Task: estimate the TPSS result for zinc-blende cadmium sulphide (#216) (under biaxial strain of -1.5% in the (111) plane).
Answer: hole eff. mass (directional harmonic avg.) 0.326 mₑ, E_strain 3.427 meV/atom and average in-plane stress (tensile positive) -1.398 GPa
In experiments on unstrained CdS (P63mc), the hole mass is 0.8 m_e (300 K).